First-principles data

## monoclinic Ta2Cr4Al3C3 (C2/c, monoclinic)
r2SCAN results
average net Bader charge per Ta atom: 1.31 e
average net Bader charge per Cr atom: 0.40 e
average net Bader charge per Al atom: 0.32 e
average net Bader charge per C atom: -1.68 e

## tetragonal Ti6MoCo (I4/mmm, tetragonal)
r2SCAN results
absolute value of the nuclear quadrupole coupling constant of cobalt: 4.15 MHz
max. NQR freq. (Co): 0.888 MHz

## ZrSnS2 (R-3m)
r2SCAN results
EFG tensor eigenvalue V_zz for Zr: -3.89 ×10²¹ V/m²
EFG asymmetry (Zr): 0.00
absolute value of the nuclear quadrupole coupling constant of zirconium: 16.6 MHz
max. NQR freq. (Zr): 4.97 MHz
EFG tensor eigenvalue V_zz for Sn: 16.4 ×10²¹ V/m²
EFG asymmetry (Sn): 0.00

## rhombohedral TlRh(CO3)2 (R-3, rhombohedral)
r²SCAN shifted to the HSE06 gap results
static refractive index n(0): 2.02
electronic part of the relative permittivity (ε_el): 4.10
index of refraction n for 589 nm light: 2.10
Δn(λ → ∞): 0.279
optical birefringence at 589 nm: 0.325
V-number: 18

## rhombohedral La4Sc (R-3m, rhombohedral)
r2SCAN results
ΔH_f: 0.04 eV/atom

## C20H13ClO2S (P-1)
r²SCAN+rVV10 shifted to the HSE06 gap results
energy at which direct absorption first reaches 1 per micrometre: 3.42 eV
calculated absorption onset relative to the band gap: 0.06 eV
energy at which direct absorption first reaches 10 per micrometre: 3.44 eV
linear absorption coefficient (direct transitions, 589 nm): 0.00 per μm
ideal solar conversion efficiency of a 0.5 micron thick PV cell without phonon-assisted absorption: 1.6 %

## orthorhombic TlCu4F7 (Immm, orthorhombic)
r²SCAN+U results
ΔH_f: -1.64 eV/atom

## MgCd2Te3 (Cc)
r²SCAN+rVV10 results
electron effective mass m*: 0.15 mₑ

## monoclinic Mo2O2(PO4)(P2O7) (Cc, monoclinic)
r²SCAN+U results
volume: 15.5 A^3/atom

## trigonal K3CaMg2H9 (P-3m1, trigonal)
r2SCAN results
energy separation between the two highest valence bands: 0.17 eV

## CoCuGe (P4/nmm)
r2SCAN results
ρλ along the worst axis: 30.3 ×10⁻¹⁶ Ω m²

## C15H7NO3 (P21)
r²SCAN+rVV10 results
volume: 9.5 A^3/atom

## orthorhombic TlRhUS3 (Cmcm, orthorhombic)
r2SCAN results
average net Bader charge per Tl atom: 0.61 e
average net Bader charge per Rh atom: 0.09 e
average net Bader charge per U atom: 2.00 e
average net Bader charge per S atom: -0.90 e

## tetragonal PdCu4Ga4 (I4/mmm, tetragonal)
r2SCAN results
ρλ along the worst axis: 9.15 ×10⁻¹⁶ Ω m²

## rhombohedral Ag6PdBr12 (R-3, rhombohedral)
HSE06 results
calculated band-gap energy: 0.00 eV

## monoclinic Cu2MnSnTe3S (Cm, monoclinic)
r²SCAN+rVV10 results
EFG tensor eigenvalue V_zz for Cu: -1.76 ×10²¹ V/m²
EFG asymmetry (Cu): 0.18
absolute value of the nuclear quadrupole coupling constant of copper: 9.39 MHz
max. NQR freq. (Cu): 4.72 MHz
EFG tensor eigenvalue V_zz for Mn: -2.92 ×10²¹ V/m²
EFG asymmetry (Mn): 0.06